Calculated properties

When orthorhombic NiPtGe$_{2}$ (space group Pmn2$_{1}$) ((001) plane strained biaxially by -1%) is calculated with r²SCAN, the density of states within about 0.2 eV of the Fermi level is 0.341 states/eV per atom, the energy relative to the unstrained cell is 2.248 meV/atom and the mean in-plane stress, positive in tension is -2.223 GPa.